DFT results

1. Ag5Al [P4/mmm], at 6 GPa: DFT-PBEsol computed band gap E$_{g}$ 0.0 eV
2. As2 V1 [C2/m, monoclinic]: revPBE0 (remark: doubtful) computed smallest valence-to-conduction band gap at the same k-point 0.575 eV
3. Cd1 Sn1 Te4 Zn2 [I$\bar{4}$, tetragonal]: evGW0@PBEsol computed smallest valence-to-conduction band gap at the same k-point 1.859 eV
4. Br1 H1 I1 Y1 [P6$_{3}$mc, hexagonal]: vdW-DF3-opt1 (remark: without LO-TO splitting) highest-frequency Γ mode without LO–TO splitting 1042 cm^-1